Calculated properties

1. interstitially incorporated O close to where an amorphous HfO2 film meets a single layer of WS2, 0.1 Å into the monolayer WS2 from interface 1, bonded to 1 S at charge 0, bonded to 1 H + 1 Hf at charge -2: r2SCAN+rVV10 (remark: one site in one model; one charge is only metastable; the defect moves or rebonds away from this site; its depth differs with its charge; the same calculation in HSE06 missed its lab check) (-1/-2) charge transition level above the VBM of monolayer WS2 -0.10 eV